First-principles data

amorphous Sb60As10S21Te9 by r2SCAN with HSE06's shift (remark: a learned potential made the glass; this method failed a lab check: Tauc gap, between like materials) -> calculated band gap energy by the Tauc method 0.319 eV